Simulation summary

Formula; Space group; System; Method; Result
orthorhombic tungsten monophosphide; -; -; r2SCAN; longest distance from W to its first shell of neighbours 2.555 Å
WF5; C2/c; +1.2% biaxial strain in the (001) plane; r²SCAN+rVV10; "longest distance from W to its first shell of neighbours 1.980 Å; strain normal to the (001) plane -0.178 %"
Al6MoTi4W; C2/m, monoclinic; -0.8% uniaxial deformation along [010]; r2SCAN; "longest distance from W to its first shell of neighbours 2.903 Å; mean transverse strain 0.295 %"
Mo4TaW3; Pmmm, orthorhombic; +0.75% equibiaxial strain in (100); r2SCAN; "longest distance from W to its first shell of neighbours 2.767 Å; strain normal to the (100) plane -0.476 %"
Al2W; Cmcm, orthorhombic; -; r2SCAN; longest distance from W to its first shell of neighbours 3.123 Å